Simulation summary

Formula	Space group	System	Theory	Result
Ga₂AlP₂As	P3m1	biaxially strained by +3.6% in the (0001) plane, cell otherwise fixed	MS0	strain energy 28.35 meV per atom; average in-plane stress (σxx + σyy)/2 (tensile > 0) 6.056 GPa
MgGeN₂	R3m	ε_[0001] = -0.5%, uniaxial	rev-vdW-DF2	strain energy 0.292 meV per atom; uniaxial stress (+ tensile, − compressive) -1.415 GPa
HfZrSnS₆	Cm	-1% isotropic strain within the (001) plane	PET-MAD-S 1.6+D3(BJ) (machine-learned potential)	strain energy 2.307 meV per atom; average in-plane stress (σxx + σyy)/2 (tensile > 0) -1.600 GPa
2H-YCuO₂	P6₃/mmc	+0.5% isotropic strain within the (0001) plane	GGA-PBEsol	strain energy 0.455 meV per atom; average in-plane stress (σxx + σyy)/2 (tensile > 0) 0.964 GPa
Al₆P₂AsSb₃	P3m1	+3% isotropic strain within the (11-20) plane	r²SCAN+D3(BJ)	strain energy 19.93 meV per atom; average in-plane stress (σxx + σyy)/2 (tensile > 0) 4.163 GPa
Ag5BrI4	I4/mmm	+2% biaxial strain in the (110) plane, other dimensions held	AM05	strain energy 6.037 meV per atom; average in-plane stress (σxx + σyy)/2 (tensile > 0) 1.660 GPa
InGa₄PAs₄	R3m	+1.5% isotropic strain within the (0001) plane	PET-OMAD-S+D3(BJ) (machine-learned potential)	strain energy 4.246 meV per atom; average in-plane stress (σxx + σyy)/2 (tensile > 0) 2.002 GPa
montroydite (HgO)	Pnma	+3.38% shear strain between [100] and [001]	PET-OMAD-S+D3(BJ) (machine-learned potential)	strain energy 0.670 meV per atom; τ 0.423 GPa
Al2BPAs2	P3m1	+1% biaxial strain in the (0001) plane, other dimensions held	r²SCAN	strain energy 2.302 meV per atom; average in-plane stress (σxx + σyy)/2 (tensile > 0) 1.916 GPa
LiCdPTe₄	I-4	ε_[110] = -1.6%, uniaxial	PET-OMat-S (machine-learned potential)	strain energy 0.315 meV per atom; uniaxial stress (+ tensile, − compressive) -0.182 GPa
PbSnSSe	R3m	ε_[1-100] = +0.8%, uniaxial	r²SCAN+rVV10	strain energy -0.111 meV per atom; uniaxial stress (+ tensile, − compressive) 0.109 GPa
ZrSn₂S₄Se₂	Cm	+0.75% isotropic strain within the (010) plane	r²SCAN+D3(BJ)	strain energy 0.606 meV per atom; average in-plane stress (σxx + σyy)/2 (tensile > 0) 0.540 GPa
Cd₅Se₃Te₂	R3m	ε_[0001] = -1.5%, uniaxial	bond-order (force field)	strain energy 1.216 meV per atom; uniaxial stress (+ tensile, − compressive) -0.865 GPa
infinite-layer SrCuO₂	P4/mmm	[110], [001] shear strain component = +2.25%	PET-OMAD-S (machine-learned potential)	strain energy 0.951 meV per atom; τ 1.081 GPa
1T-HfSe₂	-	-0.75% isotropic strain within the (0001) plane	r²SCAN+D3(BJ)	strain energy 1.421 meV per atom; average in-plane stress (σxx + σyy)/2 (tensile > 0) -1.154 GPa
InGa₃PSb₂As	Pmm2	ε_[001] = -3%, uniaxial	SevenNet-l3i5 (machine-learned potential)	strain energy 3.803 meV per atom; uniaxial stress (+ tensile, − compressive) -1.455 GPa
YSi₂	P6/mmm	[0001], [1-100] shear strain component = +3.6%	SevenNet-0 (machine-learned potential)	strain energy 1.672 meV per atom; τ 0.782 GPa
ringwoodite (Mg₂SiO₄)	-	+3% isotropic strain within the (110) plane	rigid-ion Morse (force field)	strain energy 17.93 meV per atom; average in-plane stress (σxx + σyy)/2 (tensile > 0) 9.478 GPa
Cd2Mg3S2Te3	R3m	+2% biaxial strain in the (0001) plane	AM05	strain energy 5.064 meV per atom; average in-plane stress (σxx + σyy)/2 (tensile > 0) 1.399 GPa
3R-AgGaO₂	-	[1-100], [11-20] shear strain component = +6.75%	GGA-PBEsol	strain energy 13.21 meV per atom; τ 5.231 GPa
GeO₂	Ima2	ε_[100] = +1%, uniaxial	r²SCAN+SOC	strain energy 0.298 meV per atom; uniaxial stress (+ tensile, − compressive) 0.512 GPa
Be6S5O	P31m	+1.6% biaxial strain in the (0001) plane	r²SCAN+D3(BJ)	strain energy 5.425 meV per atom; average in-plane stress (σxx + σyy)/2 (tensile > 0) 4.131 GPa
SiC	Cmmm	+1.6% biaxial strain in the (001) plane, other dimensions held	HSE06+D3(BJ)	strain energy 6.924 meV per atom; average in-plane stress (σxx + σyy)/2 (tensile > 0) 4.856 GPa
CdLa₃O	Pm-3m	ε_[110] = +2%, uniaxial	PET-MAD-S 1.6 (machine-learned potential)	strain energy 2.674 meV per atom; uniaxial stress (+ tensile, − compressive) 1.610 GPa